First-principles data

free-standing (001) slab of tetragonal (P42/nmc) ZrO2 with 6 cation layers, indexed with a = 3.6 Å, b = 3.6 Å, c = 5.2 Å, clean slab biaxially strained by -3% / r2SCAN+rVV10 (remark: not checked against measurements) / mean effective coordination number CN_eff for cation plane 1 from the top surface and its counterpart from the bottom surface: 4.6 / mean effective coordination number CN_eff for cation plane 2 from the top surface and its counterpart from the bottom surface: 5.9 / mean effective coordination number CN_eff for cation plane 3 from the top surface and its counterpart from the bottom surface: 6.3
cubic-derived (Fm-3m) HfO2 (100) film with 4 layers of metal ions and vacuum on both sides, clean surface / r2SCAN+rVV10 (remark: not checked against measurements; the film left that phase as it relaxed, and what it became depends on the search) / mean effective coordination number CN_eff for cation plane 1 from the top surface and its counterpart from the bottom surface: 4.8 / mean effective coordination number CN_eff for cation plane 2 from the top surface and its counterpart from the bottom surface: 6.1